Si dangling bond (backed by three O) with added H near the interface of nitrided SiO2 on Si(001), 5.9 Å into the amorphous SiO2 from interface 1 by HISS (remark: one site in one model; shallow levels aren't counted; a lower structure may be missing) → stable defect charge state q from VBM to CBM of Si 0.00 e